the Si vacancy on Si-terminated C11b MoSi2(101), ideal cut, lowest-energy termination by RPBE (remark: not checked against measurements; this ideal face wouldn't be stable in equilibrium; may not be converged with the cell's size) -> effective formation energy (against the bulk, stoichiometric crystal at 300 °C) 1.52 eV